| crystal | space group | system | method | remark | result | observed |
|---|---|---|---|---|---|---|
| B3 aluminum phosphide | - | - | HSE06 | - | heat of formation -0.7 eV atom⁻¹ | formation enthalpy -167 kJ/mol (zinc blende, 298 K) |
| Ag2CdGeSe4 | I-4 | temperature: 300 | Boltzmann equation in r2SCAN | - | isotropic average of the lattice thermal conductivity tensor at 300 K (Boltzmann transport, r2SCAN meta-GGA) 0.44 W m⁻¹ K⁻¹; lowest directional κ_L at 300 K (r2SCAN, phonon BTE) 0.43 W m⁻¹ K⁻¹; ratio of κ_L in the most conductive direction to that in the least conductive at 300 K (Boltzmann transport, r²SCAN) 1.10; average relative linewidth ⟨Γ/ω⟩ at 300 K from the r2SCAN phonon Boltzmann equation 7.96 %; fractional contribution of intermode tunnelling to κ_ph at T = 300 K from the phonon Boltzmann equation in r2SCAN 30.43 % | - |
| BaGa2GeSe6 | P1 | - | r2SCAN | - | largest eigenvalue of κ_lat (r2SCAN, phonon BTE, T = 300 K) 0.70 W m⁻¹ K⁻¹ | - |
| Mn2As (dimanganese arsenide) | P4/nmm | - | r2SCAN | the magnetic order is undecided | magnetization M 0.0 Bohr magnetons per atom | - |
| Li2ThTe3 | C2/m | - | r2SCANh | - | volume per atom 30 Å³ per atom | - |
| Li2Cu7Zn3 intermetallic | Fmmm | - | r2SCAN | - | hyperbolic bandwidth 0.00 eV; CIE 1976 a,b chroma 21; CIELAB L* 92; a* (redness/greenness) -1; b* 21; minimum ħω_p over polarizations 7.46 eV | - |
| orthorhombic BeSiN2 | Pna21 | - | r2SCAN+rVV10 | - | B_0 238 GPa | - |
| Cu2NiTeO6 | I212121 | - | r2SCAN+U | without scattering by spins | a-axis lattice thermal conductivity κ_lat at 300 K (r2SCAN+U, phonon BTE) 1.39 W m⁻¹ K⁻¹; lattice contribution to the thermal conductivity along b at 300 K (Peierls–Boltzmann equation, r2SCAN with a Hubbard U correction) 1.31 W m⁻¹ K⁻¹; κ_ph ∥ c (300 K, BTE, r2SCAN with Hubbard U) 1.40 W m⁻¹ K⁻¹; largest principal value of the r2SCAN+U BTE lattice thermal conductivity tensor at 300 K 1.40 W m⁻¹ K⁻¹; κ_l,avg (300 K, isotopically pure, BTE, r²SCAN+U) 1.37 W m⁻¹ K⁻¹ | - |